According to r²SCAN, an isolated [001] nanowire with a diameter of 1.26 nm, made of nickel monosilicide (NiSi) (space group Pnma, No. 62) (58 atoms per repeat, as Ni29Si29) (remark: partly reconstructed from the ideal cut) has a density of states at the Fermi level of 0.364 states/(eV atom). At the r²SCAN level, an O atom (bonded to 1 In and 2 Ga; 2.61 Å from the defect) at interstitial H (charge -1; as H on metal; nearest metals In at 1.8 Å, Ga at 1.8 Å, Zn at 2.8 Å, Ga at 3.0 Å and In at 3.1 Å) in amorphous In-Ga-Zn oxide (In:Ga:Zn = 2:3:1) (remark: not checked against measurements; a learned potential made the glass; usually not the lowest form at this charge; without the cell's charged background, about 0.2 eV higher per unit of positive charge; with the core hole its sign may differ) shows an initial-state O 1s binding-energy shift (relative to its element's mean in the defect-free film) of -0.61 eV and an initial-state O 1s binding-energy shift (relative to the same atom without the defect) of -0.41 eV. According to r2SCAN ΔSCF on r2SCAN+rVV10 geometries, an O atom (in ClMoO2; bonded to Mo, and to Ga of the surface) of the adsorbed product of the step MoO2Cl2 → MoO2Cl* + Cl* on bare β-Ga2O3 (010) surface (coverage 0.73 per nm²) (remark: its lab check passed, but had no case like this; the surface is metastable, as it has a lower form; the product may have lower forms) has a core-level O 1s binding energy (from the vacuum level of the adsorbate-free surface, calibrated to one measured line) of 536.94 eV, a core-level O 1s binding-energy shift (relative to the substrate's own line) of 0.60 eV, an initial-state part of the O 1s shift (relative to the substrate's own line) of 1.09 eV and a final-state (screening) part of the O 1s shift (relative to the substrate's own line) of -0.49 eV. According to a collision-limit estimate on ωB97M-V//PBE0-D3(BJ), the gas-phase reaction TeEt2 → TeEt + Et (remark: not checked against measurements) has a log10 of an upper bound on the high-pressure rate constant in s⁻¹ (200 °C) of -3.4, a log10 of an upper bound on the high-pressure rate constant in s⁻¹ (300 °C) of 0.7 and a log10 of an upper bound on the high-pressure rate constant in s⁻¹ (400 °C) of 3.5. According to PBEsol on HSE06 geometries, the point defect Cu_Zr in baddeleyite (zirconia) (charge -2, spin 1/2, about C1 symmetry, nucleus: Zr with 7 O at 1.99 to 2.29 Å, 3.75 Å from the atom with the most spin) (remark: not checked against measurements) has a quadrupole coupling eQVzz/h of ⁹¹Zr of -30.5 MHz. According to LAK on r2SCAN geometries, an O atom (bonded to 2 In and 2 Zn; 3.16 Å from the defect) at interstitial H (charge -1; as H on metal; nearest metals Zn at 1.7 Å, Zn at 1.9 Å, In at 2.2 Å, Zn at 2.7 Å and Ga at 3.5 Å) in amorphous phase of In-Ga-Zn-O with 1:1:2 cation stoichiometry (remark: such values missed their lab check; a learned potential made the glass; usually not the lowest form at this charge) has a quadrupole coupling C_Q of ¹⁷O of 1.88 MHz. At the RPBE//rev-vdW-DF2 level, CHCOH on the (0001) surface of ruthenium (remark: the same calculation in rev-vdW-DF2 missed its lab check on binding energies) shows a harmonic free energy of adsorption at 10 Pa (200 °C) of -1.41 eV, a harmonic free energy of adsorption at 10 Pa (300 °C) of -1.13 eV and a harmonic free energy of adsorption at 10 Pa (400 °C) of -0.86 eV. At the HSE06 on r2SCAN+rVV10 geometries level, Ga-doped polar orthorhombic Hf0.5Zr0.5O2 (Pca2₁) with Ga on 6.25% of cation sites and charge-compensating vacancies on 1.56% of O sites ((111) film at +2% biaxial strain, one quasi-random Hf15Zr15Ga2O63 cell, uniform polarization reversal with the polar and spacer layers swapping roles) shows a theoretical band gap (at the transition state) of 5.29 eV. At the r²SCAN level, an O atom (bonded to 2 In and 1 Ga; 2.74 Å from the defect) at an O vacancy holding one H (charge -1; as H on metal; the missing O was bonded to 2 In and 1 Ga; nearest metals In at 1.8 Å, Ga at 2.1 Å, In at 2.4 Å, In at 3.5 Å and Ga at 3.5 Å) in a-InGaZnO4 (cooling rate 270 K/ps) (remark: such values missed their lab check; a learned potential made the glass; it may ionize in a larger cell; metals trap two of the electrons, and in HSE06 such forms are almost never as stable as charge +1) shows a quadrupole coupling C_Q of ¹⁷O of 3.30 MHz and a field-gradient asymmetry η of 0.52. According to ωB97M-V//ωB97X-D3(BJ), gaseous SnMe3(OSiH3) (name: trimethyl(siloxo)tin) (remark: not checked against measurements) has a vertical ionization energy of 9.78 eV and an adiabatic ionization energy of 8.96 eV. According to r2SCAN+rVV10, a C atom (bonded to H, 2 C and Mg; C-C 1.41 to 1.42 Å, C-Mg 2.46 Å; one of 2 alike) of intact adsorbed MgCp2 on clean α-Al2O3(0001) (coverage 0.73 per nm²) (remark: partly dissociated, with a bond stretched by over 18%) has a bond length C-H of 1.08 Å and a height above the adsorbate-free surface's top heavy atom of 3.3 Å. At the DD-r2SCAN level, the point defect Hf_Ge in germanium (Ge) (in its lowest form at each charge) shows a relaxation volume (charge 0) of 14.9 Å³, a slope of the formation energy with tensile biaxial strain in the (001) plane (charge 0) of -90 meV/% and a slope of the formation energy with tensile strain under uniaxial stress along [110] (charge 0) of -44 meV/%. At the rev-vdW-DF2//r2SCAN+rVV10 level, HfCp2Cl2 adsorbed on bare α-MoO3(010) (coverage 0.77 per nm², intact) (remark: not checked against measurements; the gap nearly closes, so it's sensitive to the cell and method) shows an adsorption energy (negative if bound) of -0.46 eV. At the ωB97X-D3(BJ) level, the reactant complex of the gas-phase ligand exchange Ir(CH2CHCHCH2)Cp + AlH3 → IrH(CH2CHCHCH2) + AlH2Cp (singlet) shows a Ir-C distance (bond that the reaction breaks) of 2.19 Å, a Ir-C Mayer bond order (bond that the reaction breaks) of 2.20, a Al-H distance (bond that the reaction breaks) of 1.61 Å, a Al-H Mayer bond order (bond that the reaction breaks) of 0.94, a Ir-H distance (bond that the reaction forms) of 3.39 Å and a Ir-H Mayer bond order (bond that the reaction forms) of 0.00. At the PBEsol on r2SCAN geometries level, one impact of a neutral 25 eV He atom on monolayer of MoS2 (incident along the normal, on a line that passes 1.44 Å from S at the top and 1.89 Å from S at the top, slab at 0 K, at the moment of the greatest force on the projectile) (remark: not checked against measurements; one trajectory, not a mean) shows a potential energy (relative to the slab at rest and the projectile far away) of 4.59 eV. According to HSE06-D3(BJ)//r2SCAN+rVV10 with a CCSD(T) cluster correction, the reaction CH3* → CH2* + H* (decomposition of an adsorbed fragment; the group's H moves to a surface C atom that is two bonds from its site) at two neighbouring top atoms (C-CH3 and bare C) on otherwise H-covered diamond(111) (0.88 nm² cell) (remark: r2SCAN+rVV10 missed its lab check on barriers) has an activation barrier of 1.32 eV and a reverse barrier of 1.35 eV. At the r²SCAN level, the Ge_Ga–N_i complex in gallium nitride (GaN) (charge 0, Cs symmetry, local vibrational mode: the 5th highest of 5, in a phonon gap) (remark: its lab check passed, but had no case like this) shows an isotope shift of the harmonic wavenumber (¹⁵N in place of ¹⁴N at the defect's N) of -3.3 cm-1. According to PBEsol on HSE06 geometries, a Si vacancy (charge -2; 4.8 Å into the Si0.75Ge0.25 from the interface; nearest its centre are Ge at 1.8 Å, Si at 2.1 Å and Si at 2.1 Å) in a stack of SiO2 on Si0.75Ge0.25(001) strained to Si (remark: atoms' shifts narrowly missed their lab check; one small model of the interface; the alloy is an ordered stand-in) has an initial-state Ge 2p binding-energy shift caused by the defect (one atom 3.9 Å from the defect's centre) of -0.78 eV, an initial-state Ge 2p binding-energy shift caused by the defect (one atom 4.0 Å from the defect's centre) of -0.47 eV, an initial-state Si 2p binding-energy shift caused by the defect (one atom 4.0 Å from the defect's centre) of -0.60 eV and an initial-state Si 2p binding-energy shift caused by the defect (one atom 4.1 Å from the defect's centre) of -0.79 eV. According to r2SCAN with HSE06 band edges + a polaron self-interaction correction, the point defect Zn_Ga in Al7GaN8 (space group Cm, No. 8) (an ordered alloy) (remark: such peaks were too low in GaN; this method missed its lab check on levels) has an emission peak if radiative (electron capture at charge 0) of 3.45 eV. According to r2SCAN+rVV10, TiO2:Al (rutile, 2 Al_Ti + 1 V_O in 8 f.u.) (lowest arrangement found, (100) film at +2% biaxial strain, space group P1) (remark: not checked against measurements) has a strain energy relative to the stress-free cell of 22.6 meV per formula unit and a mean in-plane stress (positive if tensile) of 5.8 GPa. At the r2SCAN on HSE06 geometries level, the point defect Fe_Si in 4H-silicon carbide (space group P63mc, No. 186) (4H polytype, charge -2, spin 2, on the hexagonal site of Si, about Cs symmetry, nucleus: C with 3 Si at 1.82 Å and 1 Fe at 2.04 Å, 2.04 Å from the atom with the most spin, mean of 2 alike) (remark: sensitive to the k-mesh) shows a net spin on the atom (in its Voronoi cell) of 0.069 electrons. According to CCSD(T)//ωB97X-D3(BJ), the gas-phase dissociative ionization e⁻ + PEt3 → PEt2 + C2H5⁺ + 2 e⁻ (remark: not checked against measurements) has a thermochemical threshold energy at 0 K of 11.12 eV. According to PBE0-D3(BJ) on r2SCAN+rVV10 geometries, the reaction B-N + HF → B-F + H-N of one molecule with one B-N bond in amorphous SiBCN with 8% H (modelled as Si28B24N54C8H10) (at one 1.44 Å bond picked for a low transition state, with the attacked B bonded to 3 N, and the leaving N to 1 H, 1 B and 1 Si at angles of 116° and 118° to the bond) (remark: barely checked against measurements; the glass is a bond-switching model; this glass's gap and easiest reactions may be those of defects; probably about 0.2 eV too low, to judge by coupled cluster on molecules; the highest of 2 saddles; the attacked bond doesn't fully break) has a transition-state energy (relative to the free gas and the empty glass) of -0.06 eV and an activation barrier (from the molecule's lowest state beside the bond) of 0.55 eV. According to ωB97M-V//ωB97X-D3(BJ), the fragmentation of gas-phase SiH(NH2)3⁺ to NH2⁺ and neutral SiH(NH2)2 (remark: not checked against measurements) has a dissociation energy at 0 K of 7.15 eV. According to r2SCAN-D4//PBE0-D3(BJ), the gas-phase reaction InCl2(OEt) → InCl2(OH) + C2H4 (remark: not checked against measurements) has an activation enthalpy at 298 K (one step) of 222.0 kJ/mol. At the PBE0-D3(BJ)//ωB97X-D3(BJ) level, the ionizing collision of an electron with a free InHBr molecule producing InH + Br⁺ + 2e (remark: not checked against measurements) shows a thermochemical threshold energy at 0 K of 14.06 eV. At the r2SCAN ΔSCF on r2SCAN+rVV10 geometries level, a C atom (bonded to 3 H and C) of intact adsorbed EtCOOH on adsorbate-free Ir (111) facet (coverage 0.98 per nm²) (remark: its lab check passed, but had no case like this; the hole is probably overscreened in this small cell) shows a core-level C 1s binding energy (from the Fermi level, calibrated to one measured line) of 285.26 eV. At the r2SCAN+rVV10//rev-vdW-DF2 level, H2* + O* → OH* + H* on Mo(110) (remark: not checked against measurements) shows a reaction energy (each species adsorbed separately) of 0.04 eV. At the r²SCAN level, self-trapped holes (peroxide, charge state +2) in amorphous In-Zn-O (In:Zn = 1:3) (charge +2, as a peroxide ion, with O bonded to Zn at 1.93 Å, In at 2.23 Å, and O bonded to Zn at 2.12 Å, Zn at 2.15 Å, In at 2.21 Å) (remark: a learned potential made the glass; the holes would rather be in the valence band) shows a O-O bond length of 1.501 Å, a highest harmonic wavenumber of the defect's atoms, with the host held of 832 cm-1 and a mean Bader charge of that O of -0.71 e. According to DD-r2SCAN, W on Hf's site in HfZrO4 (space group Pc) (net spin 0 μB at charge +2 and 1 μB at charge +1) has a mass-weighted displacement ΔQ between the charge states (+2/+1) of 1.90 amu^½ Å and a largest displacement of an atom between the charge states (+2/+1) of 0.14 Å. According to r²SCAN, Au on N's site in Ta2N (space group P-31m) (the lowest of the inequivalent sites) has a Bader charge of Au of -1.78 e, a magnetic moment of Au of 0.0 μB, a relaxation volume of 23.6 Å³, a shortest Au-Ta distance of 2.51 Å and a shortest Au-N distance of 3.16 Å. According to scalar-relativistic ωB97M-V, an isolated neutral H–Ni atom pair (lowest electronic state found, classical scattering by the repulsive part of the potential, by centre-of-mass energy) (remark: not checked against measurements) has a momentum-transfer cross section (at 100 eV) of 0.714 Å², a momentum-transfer cross section (at 300 eV) of 0.341 Å², a momentum-transfer cross section (at 1000 eV) of 0.124 Å² and a momentum-transfer cross section (at 3000 eV) of 0.0368 Å².